{"compound": "tetragonal Sr2TiO4(001) on cubic Si(100), coincidence cell 2", "method": "r2SCAN+rVV10", "shortest nearest-neighbor distance across the interface [Å]": 1.68, "interface dipole Δ [eV]": -3.55}
{"compound": "GaSe(0001) [P63/mmc] on cubic Si(111), coincidence cell 2", "method": "r2SCAN+rVV10", "shortest nearest-neighbor distance across the interface [Å]": 2.70}
{"compound": "trigonal SiTe2(01-11) on cubic PbS(100)", "method": "r2SCAN+rVV10", "shortest nearest-neighbor distance across the interface [Å]": 3.27, "interface dipole Δ [eV]": 0.264}
{"compound": "tetragonal Ti5Si4(001) on tetragonal MgTa2O6(100)", "method": "r2SCAN+rVV10", "shortest nearest-neighbor distance across the interface [Å]": 1.87, "interface dipole Δ [eV]": -0.960}
{"compound": "tetragonal MnIr(112) on cubic CdTe(110)", "method": "r2SCAN+rVV10", "shortest nearest-neighbor distance across the interface [Å]": 2.66, "interface dipole Δ [eV]": 0.0963}
{"compound": "tetragonal ZrSiSe(001) on tetragonal PbTiO3(100)", "method": "r2SCAN+rVV10", "shortest nearest-neighbor distance across the interface [Å]": 3.09, "interface dipole Δ [eV]": -0.215}
{"compound": "Fm-3m Au(111) on Pna21 CdP2(100), fit 2", "method": "r2SCAN+rVV10", "shortest nearest-neighbor distance across the interface [Å]": 2.39, "interface dipole Δ [eV]": 0.976}
{"compound": "Fdd2 Y3Ge5(011) on F-43m GaAs(100)", "method": "r2SCAN+rVV10", "shortest nearest-neighbor distance across the interface [Å]": 2.63, "interface dipole Δ [eV]": -1.66}
{"compound": "rhombohedral Ba2BiSbO6(01-12) on cubic NaBr(100)", "method": "r2SCAN+rVV10", "shortest nearest-neighbor distance across the interface [Å]": 2.25}
{"compound": "cubic Nb(110) on rhombohedral NdAlO3(10-14)", "method": "r2SCAN+rVV10", "shortest nearest-neighbor distance across the interface [Å]": 2.18, "interface dipole Δ [eV]": 1.10}
{"compound": "cubic VTc(100) on orthorhombic LaAsTe(101)", "method": "r2SCAN+rVV10", "shortest nearest-neighbor distance across the interface [Å]": 2.49, "interface dipole Δ [eV]": 0.112}
{"compound": "W(100) [Im-3m] on rhombohedral Ba3V2O8(01-12)", "method": "r2SCAN+rVV10", "shortest nearest-neighbor distance across the interface [Å]": 1.94, "interface dipole Δ [eV]": 2.09}
{"compound": "cubic Ag(100) on cubic RbH(100), coincidence cell 2", "method": "r2SCAN+rVV10", "shortest nearest-neighbor distance across the interface [Å]": 1.88, "interface dipole Δ [eV]": 3.43}
{"compound": "Pm-3m SrMg(110) on Pnma SnS(100)", "method": "r2SCAN+rVV10", "shortest nearest-neighbor distance across the interface [Å]": 2.51, "interface dipole Δ [eV]": -0.831}
{"compound": "hexagonal Mg(0001) on tetragonal Ga2AsP(112) [zincblende (110)]", "method": "r2SCAN+rVV10", "shortest nearest-neighbor distance across the interface [Å]": 2.62, "interface dipole Δ [eV]": -0.569}
{"compound": "cubic HoTe(100) on monoclinic Bi2Se3O10(110)", "method": "r2SCAN+rVV10", "shortest nearest-neighbor distance across the interface [Å]": 2.07, "interface dipole Δ [eV]": -0.935}